Computed values

r2SCAN+rVV10 gives orthorhombic Pca2₁ HfO2 (epitaxially strained to the (101) plane of the polar phase at -2% biaxial strain, in its own lowest-energy orientation) a volume per cation of 32.35 Å3 and a σin-plane, mean (+ tensile, − compressive) of -8.8 GPa. r2SCAN+rVV10 gives polar orthorhombic (Pca21) HfO2 with Mg on 3.12% of the cation sites and compensating vacancies on 1.56% of the O sites ((111) film at -1% biaxial strain, one quasi-random Hf31MgO63 cell, uniform polarization reversal with oxygen crossing the cation planes, through Pbcm) a VTS per cation of 32.26 Å3 and a computed energy band gap (at the transition state) of 4.0 eV. r2SCAN+rVV10 gives polar orthorhombic (Pca21) HfO2 with In on 12.5% of the cation sites and compensating vacancies on 3.12% of the O sites (stress-free, one quasi-random Hf28In4O62 cell, uniform polarization reversal through the tetragonal structure) (remark: the tetragonal structure is no minimum here, so the path may pass by others) a VTS per cation of 33.32 Å3 and a computed energy band gap (at the transition state) of 4.2 eV. r2SCAN+rVV10 predicts that polar orthorhombic (Pca21) Hf0.5Zr0.5O2 with B on 12.5% of the cation sites and compensating vacancies on 3.12% of the O sites (stress-free, one quasi-random Hf14Zr14B4O62 cell) has a volume per cation of 33.39 Å3 and a mean polar displacement of the anions from their fluorite sites of 0.211 Å. r2SCAN+rVV10 gives wurtzite AlN alloyed with Mg and Ta at 16.7% and 8.33% of the cation sites, respectively ((0001) film, -1% biaxial strain, Al36Mg8Ta4N48 SQS cell, homogeneous polarization switching via the h-BN-like structure) a VTS per cation of 19.24 Å3, a c/a ratio in the transition-state geometry of 1.424 and a computed energy band gap (at the transition state) of 0.8 eV. r2SCAN+rVV10 predicts that tetragonal (P42/nmc) ZrO2 with Al on 12.5% of the cation sites and compensating vacancies on 3.12% of the O sites, with the dopants filling adjacent cation planes in turn, normal to the polar phase's b axis (stress-free, Zr28Al4O62 cell) has a volume per cation of 32.80 Å3. r2SCAN+rVV10 predicts that polar o-Hf0.5Zr0.5O2 with 6.25% of the cations replaced by Yb and 1.56% of the O sites left vacant as compensation (no applied stress, one quasirandom Hf15Zr15Yb2O63 supercell, lowest-energy route found for polarity inversion of 32 f.u., path unconstrained) (remark: 4f levels left out) has a VTS per cation of 33.71 Å3 and a computed energy band gap (at the transition state) of 4.3 eV. r2SCAN+rVV10 gives polar orthorhombic (Pca21) HfO2 with Ce on 6.25% of the cation sites ((001)-oriented film at -1% epitaxial strain, biaxial, one Hf30Ce2O64 special quasirandom structure, uniform switching through the t-phase) a VTS per cation of 33.18 Å3 and a computed energy band gap (at the transition state) of 2.7 eV. r2SCAN+rVV10 predicts that tetragonal (P42/nmc) HfO2 with Y on 12.5% of the cation sites and compensating vacancies on 3.12% of the O sites (stress-free, one quasi-random Hf28Y4O62 cell) (remark: the tetragonal cell is distorted, and is tetragonal only on average) has a volume per cation of 33.37 Å3. r2SCAN+rVV10 predicts that wurtzite AlN alloyed with Mg and Mo at 6.25% and 2.08% of the cation sites, respectively (relaxed lattice parameters and positions (zero stress), one Al44Mg3MoN48 SQS, no configurational averaging) has a volume per cation of 21.14 Å3, a c-to-a ratio of 1.593 and an average internal parameter u of 0.3833. r2SCAN+rVV10 predicts that rock salt ZnO with Na on 16.7% of the cation sites and Al on 16.7% of the cation sites (stress-free, one quasi-random Zn32Na8Al8O48 cell) has a volume per cation of 19.13 Å3. r2SCAN+rVV10 gives polar o-ZrO2 co-doped on the cation sublattice with La (3.12%) and Nb (3.12%) (fully relaxed, one Zr30LaNbO64 SQS, uniform switching through the tetragonal P4_2/nmc structure) a VTS per cation of 34.32 Å3 and a computed energy band gap (at the transition state) of 3.8 eV. r2SCAN+rVV10 gives polar orthorhombic (Pca21) Hf0.5Zr0.5O2 with Ge on 6.25% of the cation sites ((001) film at 0% biaxial strain, one quasi-random Hf15Zr15Ge2O64 cell, uniform polarization reversal through the tetragonal structure) (remark: the tetragonal structure is distorted) a VTS per cation of 33.52 Å3 and a computed energy band gap (at the transition state) of 4.6 eV. r2SCAN+rVV10 predicts that orthorhombic antipolar ZrO2 (space group No. 61, Pbca) containing yttrium on 6.25% of its cation sites and charge-balancing oxygen vacancies on 1.56% of its O sites (polar-phase (001) in-plane lattice, ε∥ = -3%, this phase in its lowest-energy epitaxial orientation, single quasirandom Zr30Y2O63 supercell) has a volume per cation of 33.56 Å3 and a σin-plane, mean (+ tensile, − compressive) of -3.8 GPa. r2SCAN+rVV10 predicts that non-polar orthorhombic (Pbcn) HfO2 with Zr on 50% of the cation sites, with the dopants filling adjacent cation planes in turn, normal to the polar phase's a axis (Hf16Zr16O64 supercell, zero stress) has a volume per cation of 36.69 Å3. r2SCAN+rVV10 predicts that wurtzite ZnO:Al with 12.5% cation-site substitution and 6.25% of cation sites vacant for charge compensation (relaxed lattice parameters and positions (zero stress), one Zn39Al6O48 SQS, no configurational averaging) has a volume per cation of 22.86 Å3, a c-to-a ratio of 1.604 and an average internal parameter u of 0.3824.